a collision-limit estimate on CCSD(T)//PBE0-D3(BJ) with Lindemann falloff run on gas-phase reaction CoH(PF3)4 → CoH(PF3)3 + PF3 (remark: not checked against measurements) finished: log10 of an upper bound on the rate constant in s⁻¹ at 300 °C, in 100 Pa of N2 = 1.6
a collision-limit estimate on ωB97M(2)//PBE0-D3(BJ) with Lindemann falloff run on gas-phase reaction HfCpCl3 → HfCl3 + Cp (remark: not checked against measurements) finished: log10 of an upper bound on the rate constant in s⁻¹ at 300 °C, in 100 Pa of N2 = -21.8
a collision-limit estimate on CCSD(T)//PBE0-D3(BJ) with Lindemann falloff run on the gas-phase reaction NiCp(NO) → NiCp + NO (remark: not checked against measurements; the program warned about an electronic state) finished: log10 of an upper bound on the rate constant in s⁻¹ at 300 °C, in 100 Pa of N2 = -10.8
a collision-limit estimate on ωB97M-V//PBE0-D3(BJ) with Lindemann falloff run on gas-phase reaction WH2Cp2 → WH2Cp + Cp (remark: not checked against measurements; unsure, as CCSD(T) disagrees; a ground state's spin is unsure; the products need a change of spin) finished: log10 of an upper bound on the rate constant in s⁻¹ at 300 °C, in 100 Pa of N2 = -23.7
a collision-limit estimate on ωB97M-V//PBE0-D3(BJ) with Lindemann falloff run on the gas-phase reaction NbCp(CO)4 → Nb(CO)4 + Cp (remark: not checked against measurements) finished: log10 of an upper bound on the rate constant in s⁻¹ at 300 °C, in 100 Pa of N2 = -21.9